Calculated properties

AlAs, C–H defect pair (C(As)–H(i)), charge -2, C2v symmetry, local vibrational mode: the 2nd highest of 14 by r²SCAN => deuterium isotopic shift Δν in the harmonic approximation (D substituted for the defect H) -341.2 cm-1, ν(H)/ν(D) (harmonic, H → D at the defect) 1.381, harmonic isotopic shift Δν relative to ¹²C on ¹³C labeling of the defect's C atom -1.1 cm-1
SiH2Cl2 on fluorinated rutile GeO2(110) (5.6 terminal F and 5.6 bridging F per nm²), not dissociated, surface concentration 0.93E14 cm-2 by ωB97M-V//r²SCAN+rVV10 (remark: not checked against measurements; depends on the slab's thickness; at best metastable, as a reacted form is lower in r2SCAN+rVV10) => adsorbate binding energy E_b (more negative = stronger binding) -0.38 eV
a-InGaO (In:Ga = 1:1), O atom (bonded to 2 In and 1 Ga at 1.91 to 2.12 Å) (the lower in coupling of 2 such), no defects, quench #8 by LAK on r²SCAN geometries (remark: such values missed their lab check; a learned potential made the glass) => oxygen-17 quadrupolar coupling C_Q 3.41 MHz
amorphous Si3N4 with surface concentrations [F] = 4.3 nm⁻² and [NH] = 4.3 nm⁻², etch step ClF3(g) → ClF2 (on a further N) + F (on the site's own Si), with none of the surface's bonds parted (the first reaction of ClF3 near the Si-N back bond of (*N)SiF3; once the site has reacted with 2 HF), before the step the site Si has bonds of 1.57, 1.58 and 1.58 (to F) and 1.67 Å (to N), 1.16 nm² slab cell by r²SCAN+rVV10 (remark: its edge-sharing tetrahedra may be unusually reactive; one patch of a glass that a learned potential made; one site of one small amorphous model; the product is barely a minimum; the surface is metastable, as it has a lower form) => ZPE correction to ΔE_rxn (product relative to separated reactants) 0.02 eV
Ga–O bond cleavage in GaF2(H2O)-OGa(OH)2(H2O) (a cluster model of Ga2O3) by F⁻ in aqueous solution, extra explicit waters: 3, etchant: 1 M, path: new group binds to the metal first by r²SCAN-D4/SMD//B3LYP-D4 (remark: this method missed its lab check; the change with temperature is unreliable; the metal has fewer neighbors than in many solids, so may react far more easily than its film; the metal may hold too few waters; ωB97M-V's barriers on metals are below measured ones; forms with a further bridge, which can be much lower, were left out) => log₁₀(k_TST/s⁻¹) per bond (80 °C, [etchant] = 1 M) 6.6
interstitial O in the near-interface region of the Al2O3/Al0.25Ga0.75N(0001) system, 4.8 Å into the Al0.25Ga0.75N from interface 1, the Ga face, (0001), of Al0.25Ga0.75N against Al2O3, bonded to 2 Al + 2 Ga at charge +2, bonded to 3 Al at charge -2 by TASK (remark: one site in one model; includes a wider rearrangement of the stack; the defect moves or rebonds away from this site; the same calculation in HSE06 missed its lab check) => (+2/0) charge transition level above the VBM of Al0.25Ga0.75N 0.82 eV, (0/-2) charge transition level above the VBM of Al0.25Ga0.75N 2.59 eV
the reaction Ni(dmap)2* → Ni(CH3N(CH3)CH2C(CH3)O)(dmap)* + H* on Al/Ni-terminated NiAl(110) precovered with 2.4 CH3 per nm², 1.64 nm² cell, dmap: 1-dimethylamino-2-propoxide by optB88-vdW//rev-vdW-DF2 (remark: the same calculation in rev-vdW-DF2 missed its lab check on clean surfaces' barriers; any barrier to entering the layer is left out) => apparent activation energy relative to the gas-phase reactant -0.72 eV
wurtzite AlN [P63mc], Be on Al's site next to a vacancy of N, charge +2, atom: Be with 3 N at 1.69 to 1.70 Å, part of the defect by r²SCAN ΔSCF (remark: such values missed their lab check, which had only other elements; functionals differ on Be's initial-state shifts) => initial-state contribution to the Be 1s core-level shift relative to substitutional Be on the Al site in charge state -1 1.15 eV, final-state contribution to the Be 1s core-level shift relative to Be on the Al site in charge state -1 0.33 eV
ZnGaInO4 [P2/m], Al–O defect pair (Al(Zn)–O(i)), ordered cation arrangement, net magnetization 1 μB (q = 0), 0 μB (q = -1) by DD-r²SCAN (remark: one charge is never the lowest (negative U); such barriers missed their lab check, and real ones can be far lower) => classical electron capture barrier at charge 0 from the configuration coordinate diagram 0.01 eV, non-radiative electron-capture barrier by Marcus theory, starting from charge state 0 0.00 eV, classical hole capture barrier at charge -1 from the configuration coordinate diagram 0.40 eV, ΔE_b for h⁺ capture (Marcus), initial charge state -1 0.08 eV
a-GaZnO (Ga:Zn = 2:1), O atom (neighbours Ga at 1.86 Å (which has 4 O), Ga at 1.87 Å (4 O), Zn at 1.98 Å (4 O); 2.4 Å from the defect) at an O vacancy (charge +2; the missing O was bonded to 2 Ga and 1 Zn; nearest metals Zn at 1.7 Å, Ga at 2.2 Å, Ga at 2.6 Å, Ga at 3.1 Å and Zn at 3.1 Å) by LAK with a full core hole on r²SCAN geometries (remark: such values missed their lab check; a learned potential made the glass; includes a lasting rearrangement of the glass) => ΔE_onset (O K-edge XAS, relative to the same atom without the defect) 0.31 eV, ΔE_centroid (O K-edge XAS, relative to the same atom without the defect) -0.47 eV
single Co adatom on the Cu(100) surface whose outermost layer is one-quarter Ga by transition-state theory on PBEsol with r²SCAN+rVV10's prefactor (remark: not checked against measurements; the added element's arrangement is assumed; the prefactor is assumed, and may be tenfold off) => single-path rate of place exchange between adatom and surface atom at 25 °C 61000 s⁻¹, single-path rate of place exchange between adatom and surface atom at 100 °C 2.2e+06 s⁻¹, single-path rate of place exchange between adatom and surface atom at 250 °C 1.4e+08 s⁻¹, single-path rate of place exchange between adatom and surface atom at 400 °C 1.3e+09 s⁻¹
ZrSi2 [Cmcm], vacancy-assisted Ru migration, substitutional on the Zr site, bound to V_Zr, lattice parameters c < a < b, chemical-potential bounds set by elemental phases or spontaneous vacancies, no competing compounds by optB86b-vdW on r²SCAN geometries (remark: the same calculation in r2SCAN missed its lab check; diffusion in real samples may be far faster) => activation energy of diffusion with equilibrium vacancies, Zr-rich 6.89 eV, activation energy of diffusion with equilibrium vacancies, Si-rich 4.88 eV
beta-Ga2O3 [C2/m], Al–Ca defect pair (Al(Ga)–Ca(Ga)), charge +1, spin 1, on the Ga site with 6 O at a mean 2.00 Å and the Ga site with 6 O at a mean 2.00 Å, about C1 symmetry, nucleus: O with 2 Ga at 1.87 to 1.88 Å and 1 Al at 1.90 Å, 5.41 Å from the atom with the most spin by DD-PBE0 on HSE06 geometries => ¹⁷O A_iso -8.45 MHz, uniaxial hyperfine constant b of the oxygen-17 nucleus (A∥ = a + 2b) -6.69 MHz, ¹⁷O quadrupolar coupling constant C_Q 5.82 MHz, spin density integrated over the atom's Voronoi cell 0.075 electrons
gaseous LaEt2(NH2), name: amidodiethyllanthanum by binary-encounter-Bethe (BEB) theory on Hartree-Fock orbitals with an ωB97M-V threshold (remark: not checked against measurements) => total electron-impact ionization cross section at the peak 20.3 Å², incident electron energy at maximum ionization cross section 70 eV
C interstitial near the nitrided SiO2/4H-SiC interface on the polar faces, 0.6 Å into the amorphous SiO2 from interface 2, the C face, (000-1), of 4H-SiC against nitrided SiO2, bonded to 1 C + 3 Si at charge +2, bonded to 1 C + 2 Si at charge -4 by TASK (remark: one site in one model; one charge is only metastable; includes a wider rearrangement of the stack; the defect moves or rebonds away from this site; the same calculation in HSE06 missed its lab check) => trap energy E_T − E_V for the 0/-1 transition, with E_V of 4H-SiC 2.99 eV
IrO2 [P42/mnm], Ta interstitial (Ta(i)) by PBEsol on r²SCAN geometries (remark: not checked against measurements) => solution energy of Ta relative to bulk Ta 0.44 eV
a shorted capacitor of polar (Pca21) ZrO2 (001) between W(110) electrodes, 8 cation planes thick, bcc W strained to fit the film, abrupt single-domain model, polarization counted from cubic fluorite, with 1/2 N added for each outermost cation at its top interface, polarized toward the top interface by TASK on r²SCAN+rVV10 geometries (remark: the same calculation in HSE06 missed its lab check) => E_C − E_F at the interface that the polarisation points away from 1.84 eV, electron Schottky barrier height with polarization pointing toward the interface 1.76 eV, depth of the valence-band maximum below the electrode Fermi level (P away from the interface) 3.29 eV, depth of the valence-band maximum below the electrode Fermi level (P toward the interface) 3.37 eV
sapphire (Al2O3), C–Mg defect pair (C(Al)–Mg(Al)), charge +2, spin 1, about C1 symmetry, nucleus: Mg with 6 O at 1.94 to 2.25 Å, part of the defect, 1.97 Å from the atom with the most spin by HSE => spin density integrated over the atom's Voronoi cell -0.002 electrons, site-projected net spin of s character (PAW sphere) -0.001 electrons, net p-electron spin within the atom's projector augmented-wave sphere -0.001 electrons
adsorbate-free (-111) face of monoclinic-phase HfO2, band of the antisymmetric deformation of CH3 bonded to Si (mixed with the umbrella of CH3 bonded to N; 4 modes per cell) at the reacting site after the step SiMe2(NMe2)2 → SiMe2(NMe2)* + NMe2*, cell area 1.3 nm² by r²SCAN+rVV10 (remark: not checked against measurements; the product may have lower forms) => infrared band strength per cell for out-of-plane polarisation 3.1 km/mol
reaction Al(hfac)Cl2* → AlCl2* + hfac* on Al/Cu-terminated θ-CuAl2(101), hfac: hexafluoroacetylacetonate by RPBE//rev-vdW-DF2 (remark: this method puts whole depositions too far uphill; the surface itself rearranges) => energy of reaction with all species adsorbed separately 0.71 eV
(2×1)-reconstructed Ge(100) carrying one Cl on every dimer atom, 1.28 nm² surface cell by HSE06//r²SCAN+rVV10 => VBM of the upper half of the slab vs. vacuum -6.65 eV, lowest unoccupied state in the upper half of the slab, referenced to the vacuum level -4.92 eV
gas-phase dissociative ionization e⁻ + Ni(OH)(dmap) → Ni(OH) + dmap⁺ (rearranged) + 2 e⁻, dmap: 1-dimethylamino-2-propoxo by B2GP-PLYP-D3(BJ)//ωB97X-D3(BJ) (remark: not checked against measurements; spin-contaminated; an electronic state is unsure) => thermochemical threshold at 0 K 9.22 eV
SiH4 adsorbate on the Si termination of NbSi2(10-12) with an existing CH3 adlayer (7.8 CH3 nm⁻²), surface cell area 1.53 nm² by rev-vdW-DF2 (remark: this method missed its lab check on clean surfaces; the surface itself rearranges; the layer rearranges into a higher form than its reference, and a lower one may exist; may include a further rebuilding of the surface) => adsorption energy ΔE_ads (exothermic negative) -0.27 eV
conversion of adsorbed H2O to adsorbed OH plus adsorbed hydrogen on Ru(0001) covered beforehand by 0.6 p-cymene per nm², 1.59 nm² cell, cymene: p-cymene by r²SCAN+rVV10//rev-vdW-DF2 (remark: the same calculation in rev-vdW-DF2 missed its lab check on clean surfaces' barriers) => activation energy (E_a) relative to the adsorbed reactant state 0.66 eV, reverse activation energy relative to the separately adsorbed products 1.20 eV
single Si atom, free-standing graphene, 21.8° tilt grain boundary of 5- and 7-rings by rev-vdW-DF2 on r²SCAN+rVV10 geometries (remark: barely checked against measurements; a lower site may be missing) => energy released on binding the free atom at its most stable site 1.72 eV, deepest-site energy referenced to an adatom on the defect-free sheet -1.04 eV
substrate-free Hf0.5Zr0.5O2 film 8 cation layers thick, cut parallel to the (101) plane of the monoclinic P21/c crystal, Hf and Zr on alternating planes, each surface covered with 3 H2O per 41 Å² cell by LDA on r²SCAN+rVV10 geometries (remark: the same calculation in r2SCAN+rVV10 missed its lab check) => surface energy per unit area (mean of both faces, relative to the crystal and free H2O at 0 K) -0.2 J/m², integral adsorption energy per H2O, starting from the uncovered film (negative for exothermic uptake) -1.832 eV
vitreous La2O3, reaction La-O + NH3 → La-NH2 + H-O of one molecule with one La-O bond, one representative bond of length 2.36 Å between the attacked La (bound to 6 O) and the departing O (bound to 4 La, at 100°, 120° and 133° to the bond) by PBE0-D3(BJ) on r²SCAN+rVV10 geometries (remark: barely checked against measurements; a learned potential made the glass; other bonds change too; probably about 0.2 eV too low, to judge by coupled cluster on molecules; the search is unsure in glasses with a metal; includes the molecule's move from another atom, where it may react more easily; the attacked bond doesn't fully break; a higher saddle may lie on the way) => E_a (from the molecule's lowest state next to the bond) 0.96 eV
CaF2(111) slab, reaction Ca* + 2 F* + 2 C2H6(g) → Ca vacancy + Ca(C2H5)2(g) + 2 HF(g) at a top Ca atom (originally bonded to 7 F), 1.52 nm² surface cell by ωB97M-V//r²SCAN+rVV10 (remark: r2SCAN+rVV10 missed its lab check on which materials etch) => overall reaction energy, normalized per atom removed 12.39 eV
interstitial O atom near the interface of a SiO2 layer on Si(111), d = 0.7 Å into Si from interface 2, 2-fold Si coordination for q = 0, 2-fold for q = -2 by HISS (remark: one site in one model; shallow levels aren't counted; the defect moves or rebonds away from this site) => stable defect charge state q from VBM to CBM of Si 0.00 e
MgO, Ga–Ti defect pair (Ga(Mg)–Ti(Mg)), charge -1, spin 1, about C2v symmetry, nucleus: O with 5 Mg at 2.08 to 2.12 Å and 1 Ti at 2.28 Å, 2.28 Å from the atom with the most spin, mean of 2 alike by PBEsol on HSE06 geometries => ¹⁷O A_iso 1.18 MHz, uniaxial hyperfine constant b of the oxygen-17 nucleus (A∥ = a + 2b) -1.11 MHz, ¹⁷O quadrupolar coupling constant C_Q -0.58 MHz, spin density integrated over the atom's Voronoi cell 0.021 electrons
ZrCl4 adsorbate on D0₂₃-type ZrAl3(110), Al termination by RPBE//rev-vdW-DF2 (remark: the same calculation in rev-vdW-DF2 missed its lab check) => adsorption energy ΔE_ads (exothermic negative) -1.11 eV, E_f [reference phases: Zr(s), HCl(g), H2(g)] -6.61 eV
rs-ZnO with 4.17% Zr and 4.17% charge-compensating vacancies on the cation sites, stress-free, Zn44Zr2O48 SQS supercell, one configuration by r²SCAN (remark: not checked against measurements) => a lattice parameter 4.277 Å